Calculated properties

Calculations on a Ga atom (neighbours O at 1.82, 1.85 and 1.87 Å; H at 1.65 Å; nearest metal Ga at 3.00 Å; 1.65 Å from the defect) at an O vacancy holding two H (charge +2; as one H on metal and a hydroxyl; the missing O was bonded to 1 Ga and 2 Zn; nearest metals Ga at 1.9 Å, Zn at 2.0 Å, Zn at 2.5 Å, Ga at 3.3 Å and Zn at 3.4 Å) in amorphous In-Ga-Zn-O (In:Ga:Zn = 1:1:2) with r2SCAN ΔSCF (remark: not checked against measurements; a learned potential made the glass; without the cell's charged background, about 0.2 eV higher per unit of positive charge) yield a gallium 2p core-level binding energy minus its mean value in the film without defects of 0.31 eV.

With r²SCAN, we obtain for an O atom (bonded to 3 Ga; 3.33 Å from the defect) at an O vacancy (charge 0; the missing O was bonded to 1 In, 1 Ga and 1 Zn; nearest metals In at 2.3 Å, Zn at 2.3 Å, Ga at 2.6 Å, Ga at 2.6 Å and Zn at 3.2 Å) in amorphous In-Ga-Zn-O (In:Ga:Zn = 1:4:1) (remark: not checked against measurements; a learned potential made the glass; it may ionize in a larger cell; includes a lasting rearrangement of the glass; with the core hole its sign may differ) an initial-state oxygen 1s core-electron binding energy minus its mean value in the film without defects of -0.28 eV and an initial-state O 1s core-level binding energy shift relative to the same atom in the defect-free structure of -0.25 eV.

Calculations on a nearest-neighbor P_Si–P_Si pair in zircon-type HfSiO₄ (charge -1, spin 1/2, about C1 symmetry, nucleus: Hf with 8 O at 2.11 to 2.34 Å, 3.78 Å from the atom with the most spin) with HSE06 (remark: this charge is never the stable one; the isotropic part lacks core polarization) yield a ¹⁷⁷Hf HFC principal value Aii (lowest in magnitude) of 12.3 MHz, a ¹⁷⁷Hf A-tensor eigenvalue of intermediate magnitude of 12.4 MHz and a ¹⁷⁷Hf A-tensor eigenvalue of largest magnitude of 15.8 MHz.

With r2SCAN ΔSCF on r2SCAN+rVV10 geometries, we obtain for an O atom (bonded to H and C, and to Cu of the surface; donating an H bond to O) of intact adsorbed MeOH on clean Cu₂O(111) slab (coverage 0.81 per nm²) (remark: its lab check passed, but had no case like this; another termination may be more stable; the surface is metastable, as it has a lower form; includes a rearrangement of the slab) an EB(O 1s) (adsorbate-free surface E_vac = 0, calibrated to one experimental line) of 538.94 eV, a XPS chemical shift of O 1s from the substrate component of 3.21 eV, an O 1s core-level shift excluding final-state screening, relative to the same line of the substrate of 1.21 eV and a final-state relaxation term in BE(O 1s) − BE(substrate O 1s) of 2.00 eV.

Calculations on polar orthorhombic (Pca21) Hf₀.₇₅Zr₀.₂₅O₂ with Ca on 6.25% of the cation sites and compensating vacancies on 3.12% of the O sites (stress-free, one quasi-random Hf23Zr7Ca2O62 cell) with r²SCAN (remark: not checked against measurements) yield an average ion-clamped dielectric constant ε∞ of 4.65.

With ωB97M-V/C-PCM//B3LYP-D4, we obtain for Si-Ge oxidation in SiH₂(OH)-GeH₃ (cluster model for SiGe) by peroxyethanoic acid with added HF, aqueous (3 further explicit waters, etchant at 1 mol/L, its parts already together, multistep oxidation) (remark: this method missed its lab check) a Gibbs energy ΔG of the post-reactive complex relative to the reactants at infinite separation (25 °C) of -443.3 kJ mol⁻¹.

Calculations on the gas-phase dissociative ionization e⁻ + Ti(NMe2)3 → Ti(NMe2)2 + NMe2⁺ (rearranged) + 2 e⁻ with PBE0-D3(BJ)//ωB97X-D3(BJ) (remark: not checked against measurements) yield a thermodynamic threshold energy at 0 K of 9.32 eV.

With r2SCAN molecular dynamics, we obtain for one impact of a neutral 50 eV Kr atom on Si0.5Ge0.5(100)-(2×1), with one Cl on each dimer atom (incident along the normal, on a line that passes 0.53 Å from Cl 2.0 Å above the top and 1.22 Å from Ge at the top, slab at 0 K, depths below the host's highest atom, negative above it) (remark: one trajectory, not a mean) a projectile's kinetic energy 0.8 fs into the simulation of 50.02 eV, a projectile's kinetic energy 6.7 fs into the simulation of 49.97 eV, a projectile's kinetic energy 12.6 fs into the simulation of 49.24 eV, a projectile's kinetic energy 18.6 fs into the simulation of 44.73 eV, a projectile's kinetic energy 25.3 fs into the simulation of 28.16 eV and a projectile's kinetic energy 26.4 fs into the simulation of 24.77 eV.

Calculations on an O atom (bonded to 2 In and 1 Ga at 1.80 to 2.20 Å) in amorphous In-Ga-O with In:Ga = 1:2 (defect-free, quenched sample 7) with LAK on r2SCAN geometries (remark: such values missed their lab check; a learned potential made the glass) yield a ¹⁷O NMR quadrupolar coupling parameter C_Q of 5.04 MHz.

With transition-state theory on PBEsol with r2SCAN+rVV10's prefactor, we obtain for one adsorbed rhodium atom at a step with a triangular microfacet (B type) on the (111) surface of iridium (remark: the same calculation in r2SCAN+rVV10 missed its lab check on barriers) a rate constant k(25 °C) per path for descent of the step by hopping of 22000 s⁻¹, a rate constant k(100 °C) per path for descent of the step by hopping of 860000 s⁻¹, a rate constant k(250 °C) per path for descent of the step by hopping of 5.7e+07 s⁻¹ and a rate constant k(400 °C) per path for descent of the step by hopping of 5.8e+08 s⁻¹.

Calculations on gaseous CdC14H28N2S4, the monomer of Cd2(C7H14NS2)4 (C7H14NS2 has SMILES CC(C)N(C(=S)[S-])C(C)C) (from the crystal with space group P21/c, 2 formula units per primitive cell) with rev-vdW-DF2 yield a dipole moment μ of 0.07 D and a lowest harmonic wavenumber of 13 1/cm.

Calculations on the etch step *InCl + HCl(g) → *InCl-Cl + H (on 1 P), where Cl is shared with In (HCl splitting its H-Cl bond; once the site has reacted with 1 HCl) on bare (110) facet of InP (1.47 nm² cell) with RPBE//r2SCAN+rVV10 (remark: not checked against measurements; the product is barely a minimum) yield a ΔE_rxn (separated reactants → product) of -0.41 eV.